crystal, symmetry, case, method, density of electronic states g(E) within roughly 0.2 eV on either side of the Fermi level [states/eV per atom]
Ga2 N1 P1, "P3m1, trigonal", in the Al2NP lattice, LDA, 0.079